{"formula": "ordered In0.5Al0.5Se", "sg": "Cm", "xc": "GGA-PBEsol", "formation energy [eV per atom]": -0.62}
{"formula": "AlSc2In2N5", "sg": "Imm2", "xc": "mBEEF", "remark": "doubtful: it includes the strain energy of another functional's geometry", "formation energy [eV per atom]": -0.92}
{"formula": "CsScW2O8", "sg": "P-3m1", "xc": "HSE", "formation energy [eV per atom]": -2.57}
{"formula": "PdNiIn", "sg": "P4/nmm", "xc": "HSE", "formation energy [eV per atom]": -0.30}
{"formula": "PdNiIn2", "sg": "Fm-3m", "xc": "LDA", "formation energy [eV per atom]": -0.33}
{"formula": "ordered Ta0.75Nb0.25Pd", "sg": "I4/mmm", "xc": "r2SCAN+D3(BJ)-ATM+SOC", "formation energy [eV per atom]": -0.28}
{"formula": "TiReSi", "sg": "P-62m", "xc": "HSE", "remark": "doubtful: it includes the strain energy of another functional's geometry", "formation energy [eV per atom]": -0.87}
{"formula": "V6Ge2P", "sg": "P-62m", "xc": "HSE", "remark": "doubtful: it includes the strain energy of another functional's geometry", "formation energy [eV per atom]": -0.59}
{"formula": "ordered Cd0.5Hg0.5Sn0.5Ge0.5As2", "sg": "I-4", "xc": "MS1", "formation energy [eV per atom]": -0.04}
{"formula": "ordered In1.5Ga0.5Ge2O7", "sg": "R-3m", "xc": "GGA-PBEsol", "formation energy [eV per atom]": -1.69}
{"formula": "RuTiAl", "sg": "I4mm", "xc": "r²SCAN", "formation energy [eV per atom]": -0.68}
{"formula": "LaCuSi3", "sg": "I4mm", "xc": "PET-MAD-S 1.6 (machine-learned potential)", "formation energy [eV per atom]": -0.45}
{"formula": "MgZr2Ti", "sg": "P4/mmm", "xc": "WC", "formation energy [eV per atom]": 0.00}
{"formula": "ZnGaAlS4", "sg": "I-4", "xc": "SevenNet-0 (machine-learned potential)", "formation energy [eV per atom]": -0.88}
{"formula": "V2WB6", "sg": "R-3m", "xc": "rMS-RPBEl", "formation energy [eV per atom]": -0.52}
{"formula": "SrLi2O2", "sg": "I4_1/amd", "xc": "SevenNet-l3i5 (machine-learned potential)", "formation energy [eV per atom]": -2.02}